Calculated properties

- SnIn₂Te₄ (space group P4̄2m): r²SCAN+rVV10 EFG tensor eigenvalue Vzz for In 3.46 ×10²¹ V/m², indium electric field gradient (EFG) asymmetry parameter 0.72, size of the In NMR quadrupolar coupling CQ 64.7 MHz, highest NQR transition frequency for In 10.3 MHz, EFG tensor eigenvalue Vzz for Sn -2.67 ×10²¹ V/m², tin electric field gradient (EFG) asymmetry parameter 0.00